Simulation summary

Sc4As3S (Cmmm, orthorhombic), -2% equibiaxial strain in (001) / DFT (r2SCAN) / lowest zone-center optical phonon frequency (negative if imaginary) 119.1 1/cm